Calculated properties

diamond cubic Si in Fd-3m, As on Si's site next to a vacancy of Si, charge 0, spin 1/2, about Cs symmetry, nucleus: Si with 4 Si at 2.36 Å, 5.92 Å from the atom with the most spin, mean of 2 alike / HSE06 (remark: the isotropic part lacks core polarization) / Si-29 contact hyperfine constant -11.4 MHz / axial component b of the ²⁹Si hyperfine tensor (A∥ = a + 2b) -1.92 MHz